First-principles data

With DFT-r2SCAN, we obtain for a neutral vacant P site (4-fold site) in SrMg5P4 in P-3m1 (40-atom cell) a mean outward shift of the defect site's first shell of neighbours of -0.039 Å and a largest shift of a host atom of 0.115 Å.
Calculations on the Ba2ZnNAs(010) surface in P21/m (6.2 Å film) with DFT-HSE06 yield an ionization energy of 3.26 eV.